DFT results

Calculations on UAl2Si [P4/mmm] with r²SCAN yield a wavelength (dip in reflectance) of 420 nm and a reflectance (dip in reflectance) of 50 %.

With r²SCAN, we obtain for Sc2AuSi2 [P4/mbm] a calculated band gap with spin-orbit coupling of 0.00 eV.